DFT results

HfTi2N4 in Cmcm, neutral N-site vacancy (next to 4 Ti), 42-atom cell, from the pure elements by r2SCAN meta-GGA => formation energy E_f 2.06 eV
HfSeTe in P1, neutral Hf-site vacancy (site 1 of 5), 30-atom cell, from the pure elements by HSE06+D3(BJ) (remark: doubtful: it includes the strain energy of another functional's geometry) => formation energy E_f 5.83 eV